When Ca/W co-substituted Pca2₁ ZrO2 (Ca on 3.12% of cation sites, W on 3.12% of cation sites) (stress-free, one quasi-random Zr30CaWO64 cell, single domain, axis 1 the long one and 3 along the polarization as counted from fluorite) is calculated with DFT-HSE06 (remark: not checked against measurements), the piezoelectric strain coefficient d33 is -2.0 pm/V, the piezoelectric strain coefficient d31 is -8.1 pm/V, the piezoelectric strain coefficient d32 is -2.4 pm/V, the piezoelectric strain coefficient d15 is -5.7 pm/V, the piezoelectric strain coefficient d24 is 7.2 pm/V and the effective piezoelectric coefficient d33,f of a clamped film along c is -4.42 pm/V.
We ran DFT-PBEsol on polar orthorhombic (Pca21) HfO2 with Al on 6.25% of the cation sites and W on 3.12% of the cation sites (stress-free, one quasi-random Hf29Al2WO64 cell, single domain, axis 1 the long one and 3 along the polarization as counted from fluorite) (remark: not checked against measurements; uncertain, as one strain is very soft) and found that its piezoelectric strain coefficient d33 is -2.2 pm/V, its piezoelectric strain coefficient d31 is -6.1 pm/V, its piezoelectric strain coefficient d32 is -1.7 pm/V, its piezoelectric strain coefficient d15 is -5.5 pm/V and its piezoelectric strain coefficient d24 is 8.5 pm/V.
We ran r2SCAN+rVV10 on Na-In co-doped wurtzite ZnO with 16.7% Na and 16.7% In on the cation sites (stress-free, one quasi-random Zn32Na8In8O48 cell, single domain) (remark: this method missed its lab check; the gap is narrow, which makes responses unsure) and found that its piezoelectric strain coefficient d33 is 35.2 pm/V, its piezoelectric strain coefficient d31 is -14.5 pm/V, its piezoelectric strain coefficient d15 is -19.0 pm/V and its effective piezoelectric coefficient d33,f of a clamped film along c is 14.70 pm/V.
When polar orthorhombic (Pca21) HfO2 with Y on 12.5% of the cation sites and compensating vacancies on 3.12% of the O sites, with the dopants filling adjacent cation planes in turn, normal to the polar phase's b axis (stress-free, Hf28Y4O62 cell, single domain, axis 1 the long one and 3 along the polarization as counted from fluorite) is calculated with DFT-r2SCAN (remark: not checked against measurements), the piezoelectric strain coefficient d33 is -1.3 pm/V, the piezoelectric strain coefficient d31 is -2.4 pm/V, the piezoelectric strain coefficient d32 is -2.0 pm/V, the piezoelectric strain coefficient d15 is -1.5 pm/V, the piezoelectric strain coefficient d24 is 6.5 pm/V and the effective piezoelectric coefficient d33,f of a clamped film along c is -2.63 pm/V.
When wurtzite-structure ZnO with 2.08% cation-site occupancy by zirconium and 2.08% charge-compensating metal-site vacancies (stress-free, one quasi-random Zn46ZrO48 cell, single domain) is calculated with DFT-r2SCAN (remark: the same calculation in r2SCAN+rVV10 missed its lab check), the piezoelectric strain coefficient d33 is 13.6 pm/V, the piezoelectric strain coefficient d31 is -6.3 pm/V, the piezoelectric strain coefficient d15 is -12.1 pm/V and the effective piezoelectric coefficient d33,f of a clamped film along c is 6.97 pm/V.
When polar orthorhombic (Pca21) Hf0.5Zr0.5O2 with Sr on 3.12% of the cation sites and W on 3.12% of the cation sites (stress-free, one quasi-random Hf15Zr15SrWO64 cell, single domain, axis 1 the long one and 3 along the polarization as counted from fluorite) is calculated with DFT-HSE06 (remark: not checked against measurements), the piezoelectric strain coefficient d33 is -2.1 pm/V, the piezoelectric strain coefficient d31 is -9.1 pm/V, the piezoelectric strain coefficient d32 is -1.5 pm/V, the piezoelectric strain coefficient d15 is -6.0 pm/V, the piezoelectric strain coefficient d24 is 6.3 pm/V and the effective piezoelectric coefficient d33,f of a clamped film along c is -4.42 pm/V.
When polar orthorhombic (Pca21) HfO2 with Gd on 12.5% of the cation sites and F on 6.25% of the anion sites (stress-free, one quasi-random Hf28Gd4O60F4 cell, single domain, axis 1 the long one and 3 along the polarization as counted from fluorite) is calculated with DFT-HSE06 (remark: not checked against measurements), the piezoelectric strain coefficient d33 is -1.5 pm/V, the piezoelectric strain coefficient d31 is -2.8 pm/V, the piezoelectric strain coefficient d32 is -1.3 pm/V, the piezoelectric strain coefficient d15 is -2.7 pm/V, the piezoelectric strain coefficient d24 is 6.3 pm/V and the effective piezoelectric coefficient d33,f of a clamped film along c is -2.79 pm/V.
When the polar Pca2₁ phase of ZrO2 with 12.5 cat.% Tb and compensating vacancies on 3.12% of O sites (stress-free, one quasi-random Zr28Tb4O62 cell, single domain, axis 1 the long one and 3 along the polarization as counted from fluorite) is calculated with DFT (LDA) (remark: not checked against measurements; a more distorted form of the stress-free polar phase is lower), the piezoelectric strain coefficient d33 is -4.0 pm/V, the piezoelectric strain coefficient d31 is 9.6 pm/V, the piezoelectric strain coefficient d32 is -5.2 pm/V, the piezoelectric strain coefficient d15 is 2.8 pm/V, the piezoelectric strain coefficient d24 is 14.9 pm/V and the effective piezoelectric coefficient d33,f of a clamped film along c is -2.61 pm/V.
We ran DFT-HSE06 on wurtzite-phase Al0.67Sc0.33N in which arsenic occupies 8.33% of the anion positions (stress-free, one quasi-random Al32Sc16N44As4 cell, single domain) (remark: the same calculation in r2SCAN+rVV10 missed its lab check) and found that its piezoelectric strain coefficient d33 is 10.1 pm/V, its piezoelectric strain coefficient d31 is -3.9 pm/V, its piezoelectric strain coefficient d15 is -2.7 pm/V and its effective piezoelectric coefficient d33,f of a clamped film along c is 6.67 pm/V.
We ran DFT-HSE06 on wurtzite-type ZnS with cadmium substituted on 50% of the cation sites (stress-free, one quasi-random Zn24Cd24S48 cell, single domain) (remark: not checked against measurements; uncertain, as one strain is very soft) and found that its piezoelectric strain coefficient d33 is 4.4 pm/V, its piezoelectric strain coefficient d31 is -2.4 pm/V and its piezoelectric strain coefficient d15 is -6.3 pm/V.
We ran DFT-PBEsol on Al- and Cl-doped o-ZrO2 (Pca2₁), Al on 3.12% of cation sites and Cl on 1.56% of anion sites (stress-free, one quasi-random Zr31AlO63Cl cell, single domain, axis 1 the long one and 3 along the polarization as counted from fluorite) (remark: not checked against measurements) and found that its piezoelectric strain coefficient d33 is -2.8 pm/V, its piezoelectric strain coefficient d31 is -3.8 pm/V, its piezoelectric strain coefficient d32 is -3.2 pm/V, its piezoelectric strain coefficient d15 is -4.5 pm/V, its piezoelectric strain coefficient d24 is 9.2 pm/V and its effective piezoelectric coefficient d33,f of a clamped film along c is -4.90 pm/V.
We ran DFT (LDA) on the polar Pca2₁ phase of Hf0.25Zr0.75O2 with 3.12 cat.% Mg and compensating vacancies on 1.56% of O sites (stress-free, one quasi-random Zr24Hf7MgO63 cell, single domain, axis 1 the long one and 3 along the polarization as counted from fluorite) (remark: not checked against measurements) and found that its piezoelectric strain coefficient d33 is -2.9 pm/V, its piezoelectric strain coefficient d31 is -0.4 pm/V, its piezoelectric strain coefficient d32 is -2.9 pm/V, its piezoelectric strain coefficient d15 is -1.8 pm/V, its piezoelectric strain coefficient d24 is 9.3 pm/V and its effective piezoelectric coefficient d33,f of a clamped film along c is -4.05 pm/V.
We ran r2SCAN+rVV10 on Mg/Ta co-substituted Pca2₁ Hf0.5Zr0.5O2 (Mg on 3.12% of cation sites, Ta on 6.25% of cation sites) (stress-free, one quasi-random Zr15Hf14Ta2MgO64 cell, single domain, axis 1 the long one and 3 along the polarization as counted from fluorite) (remark: not checked against measurements) and found that its piezoelectric strain coefficient d33 is -2.3 pm/V, its piezoelectric strain coefficient d31 is -3.1 pm/V, its piezoelectric strain coefficient d32 is -2.3 pm/V, its piezoelectric strain coefficient d15 is -2.9 pm/V, its piezoelectric strain coefficient d24 is 7.7 pm/V and its effective piezoelectric coefficient d33,f of a clamped film along c is -3.97 pm/V.
We ran DFT-PBEsol on the polar Pca2₁ phase of ZrO2 with 6.25 cat.% Na and compensating vacancies on 4.69% of O sites (stress-free, one quasi-random Zr30Na2O61 cell, single domain, axis 1 the long one and 3 along the polarization as counted from fluorite) (remark: not checked against measurements) and found that its piezoelectric strain coefficient d33 is -0.7 pm/V, its piezoelectric strain coefficient d31 is -0.3 pm/V, its piezoelectric strain coefficient d32 is -4.0 pm/V, its piezoelectric strain coefficient d15 is 0.5 pm/V, its piezoelectric strain coefficient d24 is 9.7 pm/V and its effective piezoelectric coefficient d33,f of a clamped film along c is -2.15 pm/V.
We ran DFT-HSE06 on wurtzite-phase GaN in which phosphorus occupies 2.08% of the anion positions (stress-free, Ga48PN47 cell, single domain) (remark: the same calculation in r2SCAN+rVV10 missed its lab check) and found that its piezoelectric strain coefficient d33 is 2.5 pm/V, its piezoelectric strain coefficient d31 is -1.3 pm/V, its piezoelectric strain coefficient d15 is -2.9 pm/V and its effective piezoelectric coefficient d33,f of a clamped film along c is 1.86 pm/V.
When the polar Pca2₁ phase of Hf0.25Zr0.75O2 with 3.12 cat.% Ba and compensating vacancies on 1.56% of O sites (stress-free, one quasi-random Zr24Hf7BaO63 cell, single domain, axis 1 the long one and 3 along the polarization as counted from fluorite) is calculated with DFT-HSE06 (remark: not checked against measurements), the piezoelectric strain coefficient d33 is -1.5 pm/V, the piezoelectric strain coefficient d31 is -4.4 pm/V, the piezoelectric strain coefficient d32 is -3.1 pm/V, the piezoelectric strain coefficient d15 is -4.7 pm/V, the piezoelectric strain coefficient d24 is 5.9 pm/V and the effective piezoelectric coefficient d33,f of a clamped film along c is -3.61 pm/V.
When Hf0.25Zr0.75O2:Si (Pca2₁, Si on 3.12% of cation sites) (stress-free, one quasi-random Zr24Hf7SiO64 cell, single domain, axis 1 the long one and 3 along the polarization as counted from fluorite) is calculated with DFT-PBEsol (remark: not checked against measurements), the piezoelectric strain coefficient d33 is -2.4 pm/V, the piezoelectric strain coefficient d31 is -3.9 pm/V, the piezoelectric strain coefficient d32 is -2.5 pm/V, the piezoelectric strain coefficient d15 is -5.1 pm/V, the piezoelectric strain coefficient d24 is 13.2 pm/V and the effective piezoelectric coefficient d33,f of a clamped film along c is -4.37 pm/V.
When Sr/Mo co-substituted Pca2₁ HfO2 (Sr on 3.12% of cation sites, Mo on 3.12% of cation sites) (stress-free, one quasi-random Hf30SrMoO64 cell, single domain, axis 1 the long one and 3 along the polarization as counted from fluorite) is calculated with DFT-r2SCAN (remark: not checked against measurements), the piezoelectric strain coefficient d33 is -1.7 pm/V, the piezoelectric strain coefficient d31 is -7.9 pm/V, the piezoelectric strain coefficient d32 is -1.6 pm/V, the piezoelectric strain coefficient d15 is -4.9 pm/V, the piezoelectric strain coefficient d24 is 7.6 pm/V and the effective piezoelectric coefficient d33,f of a clamped film along c is -4.06 pm/V.
We ran DFT-r2SCAN on wurtzite ZnO with Zr on 4.17% of the cation sites and compensating vacancies on 4.17% of the cation sites (stress-free, one quasi-random Zn44Zr2O48 cell, single domain) (remark: the same calculation in r2SCAN+rVV10 missed its lab check) and found that its piezoelectric strain coefficient d33 is 14.8 pm/V, its piezoelectric strain coefficient d31 is -6.9 pm/V, its piezoelectric strain coefficient d15 is -13.1 pm/V and its effective piezoelectric coefficient d33,f of a clamped film along c is 6.49 pm/V.
When polar orthorhombic (Pca21) HfO2 with Ca on 3.12% of the cation sites, compensating vacancies on 1.56% of the O sites and uncompensated vacancies on 3.12% of the O sites (stress-free, one quasi-random Hf31CaO61 cell, single domain, axis 1 the long one and 3 along the polarization as counted from fluorite) is calculated with r2SCAN+rVV10 (remark: not checked against measurements), the piezoelectric strain coefficient d33 is -2.7 pm/V, the piezoelectric strain coefficient d31 is -1.8 pm/V, the piezoelectric strain coefficient d32 is -1.9 pm/V, the piezoelectric strain coefficient d15 is -2.2 pm/V, the piezoelectric strain coefficient d24 is 6.2 pm/V and the effective piezoelectric coefficient d33,f of a clamped film along c is -3.93 pm/V.